| formula | space group | system | method | maximum host-atom displacement [Å] |
|---|---|---|---|---|
| Y8C4Bi | C2/m | neutral Y interstitial, 26-atom cell | r2SCAN meta-GGA | 1.312 |